First-principles data

- monoclinic Hf₂SSe₃ (space group P2₁/m), freestanding sheet, 2L: LDA E_vac − E_VBM 5.87 eV
- In3Ga3S2Te4 (space group Cm), Se substituting for S (site 1 of 2), 1 in 6: r2SCAN+D4 (remark: doubtful: it includes the strain energy of another functional's geometry) ΔE_sub 0.07 eV
- orthorhombic SnSiO₄ (space group Cmmm): DD-r2SCANH theoretical width of the largest electronic gap close to EF 5.591 eV, theoretical occupied-unoccupied gap 5.591 eV
- trigonal TiTa₃V₈ (space group P3m1), neutral Va_V center (site 1 of 4), 36 atoms/cell: r2SCAN+SOC density of states within about 0.4 eV of the Fermi energy 1.210 states/eV per atom